Computed values

PBE run on NaMg14Nb (space group P-6m2, No. 187), -1.5% biaxial strain in the (11-20) plane finished: density of states within about 0.4 eV of the Fermi level = 0.518 states/eV per atom